- gas-phase dissociative electron attachment e⁻ + butyrolactone → C4H5O2⁻ (SMILES O=C1[CH]CCO1) + H, parent molecule: γ-butyrolactone: B2GP-PLYP-D3(BJ)//ωB97X-D3(BJ) (remark: not checked against measurements) 0 K thermochemical threshold energy 2.34 eV
- 4H-carborundum, substitutional Pd on the Si site (PdSi), 4H phase, h site of the Si sublattice, -1 charge state, spin moment 3 μ_B, excluding scattering by free carriers, isotropic average: PBEsol (partly with r2SCAN force constants) + T-matrix and Boltzmann transport (remark: the same calculation in r2SCAN missed its lab check on dopants that give free carriers; the defect's scattering is probably a little low; leaves out scattering by the defect's spin or reorientation; from a small supercell, whose images affect the defect strongly) κ_ph (T = 300 K, n_def = 1 × 10¹⁷ cm⁻³) 419 W m⁻¹ K⁻¹, phonon thermal conductivity at 300 K and a defect density of 1 × 10¹⁸ cm⁻³ 385 W m⁻¹ K⁻¹, lattice thermal conductivity (LTC) with 1 × 10^19 defects/cm^3 at T = 300 K 298 W m⁻¹ K⁻¹, phononic thermal conductivity at 300 K with 1 × 10²⁰ defects per cubic centimeter 153 W m⁻¹ K⁻¹
- the gas-phase dissociation SiMe3(dmp) → SiMe2(dmp) + CH3, dmp: 3-dimethylaminopropyl: ωB97M-V//ωB97X-D3(BJ) (remark: not checked against measurements) bond cleavage energy at 0 K 3.99 eV
- amorphous SiO2 with 4.1 OH per 100 Å² of surface, reaction O-H* + CoCp2 → O-Co(C5H5)* + CpH (CoCp2 = bis(cyclopentadienyl)cobalt) at a full inhibitor layer of acetic acid (bound by AcOH + OH* → C2H3O2* + H2O; 3.4 per nm²), less one molecule per cell,, 1.45 nm² supercell, gas pressure 10 Pa: transition-state theory on optB88-vdW//r2SCAN+rVV10 (remark: not checked against measurements; its electronic state is in doubt; one patch of a glass that a learned potential made; the slab has a lower form; with estimated vibrations) log10 k_des (k_des in s⁻¹) for the gaseous product at 250 °C 9.0